| Crystal | Space group | Method | Total magnetic moment per atom [Bohr magnetons per atom] |
|---|---|---|---|
| RuOs₄Ir₄ | I4/mmm, #139 | GGA-PBE | 0.0 |